We ran r²SCAN on Ca2LaGaS5 in Pnma, orthorhombic and found that its energy of formation is -1.96 eV per atom.